Computed values

Compound; Case; Method; Remark; Result
Si(100)-(2×1), with one Cl on each dimer atom; "C atom (in CH3AlCl; bonded to 3 H and Al) of reacted AlMe2Cl (split into CH3AlCl2 (with Cl from the slab, with no bond to the surface) and CH3 (on Si)), coverage 0.85 per nm²"; HSE06 ΔSCF on r2SCAN+rVV10 geometries; "not checked against measurements; other products may be lower"; C 1s BE shift from the vapor-phase Me2AlCl value for C with bonds to 3 H and Al -0.83 eV
free-standing ZrO2 slab (parent phase: polar orthorhombic Pca21, orientation: (001), cation layers: 4); polar axis c, with 2 × (O replaced by 2 F) on each face per 27 Å² cell, faces named by its polarization as cut; HSE06 on r2SCAN+rVV10 geometries; "not checked against measurements; the film left that phase as it relaxed, and what it became depends on the search; the k-mesh can miss a band edge"; "ionization potential of the positively poled surface 8.70 eV; ionisation energy at the polarisation's negative face 8.70 eV; depth of the conduction band minimum below the vacuum level of the positive polar face 3.02 eV; electron affinity of the negative polar surface 3.01 eV; calculated bandgap (counting any surface states) 5.68 eV"